crystal & symmetry & case & theory & remark & substitutional energy [eV] \\
\hline
CdHgZn2Te4 & R3m & B substituting for Zn (site 2 of 2), 1 in 8 & DFT (PBEsol) & - & 3.28 \\
ordered CaGa$_{0.5}$Al$_{0.5}$ & Cmcm & Pb replacing Ga (Pb$_{\mathrm{Ga}}$), substituted fraction x = 1/8 & r²SCAN+SOC & - & -0.04 \\
Al$_{2}$In$_{2}$PSb$_{3}$ & Pm & Ge replacing Sb (Ge$_{\mathrm{Sb}}$) (site 1 of 3), substituted fraction x = 1/12 & AM05 & doubtful: it includes the strain energy of another functional's geometry & 0.41 \\
Ti2CrRh2CoAl2 & P-4m2 & Pt substituting for Rh (site 1 of 2), 1 in 8 & DFT (PBEsol) & doubtful & -0.21 \\
MgHgZn2Te4 & I-4 & Ga substituting for Zn (site 1 of 2), 1 in 8 & DFT (PBEsol) & doubtful & 0.69 \\
cubic perovskite BaNbO3 & Pm-3m & Ge substituting for Nb, 1 in 8 & r²SCAN+SOC & doubtful & 4.38 \\
UNi2Ge2 & I4/mmm & Y substituting for U, 1 in 6 & SevenNet-0 (machine-learned potential) & - & -1.46 \\
orthorhombic perovskite potassium metaniobate & - & Ca replacing K (Ca$_{\mathrm{K}}$), substituted fraction x = 1/6 & HSE06 hybrid DFT & doubtful: it includes the strain energy of another functional's geometry & -1.65 \\